DFT results

porous organosilicate glass (SiCOH) with two methyl groups to three Si (modelled as Si27C18O45H54), one NO molecule, at one cell's bottleneck, centred 3.03 Å from the nearest atom of the undisturbed glass, closest contact O to H 2.99 Å by transition-state theory on r2SCAN+rVV10 (remark: not checked against measurements; the glass is a bond-switching model; the search can miss sites where the gas takes an electron or reacts; a lower path may be missing; the top is approximate, as no saddle converged; uncertain by an order of magnitude or more; a real film may be far more permeable) => common logarithm of that cell's permeation coefficient in mol/(m s Pa) for a dilute gas at 25 °C -11.9, common logarithm of that cell's permeation coefficient in mol/(m s Pa) for a dilute gas at 200 °C -12.3, common logarithm of that cell's permeation coefficient in mol/(m s Pa) for a dilute gas at 400 °C -12.4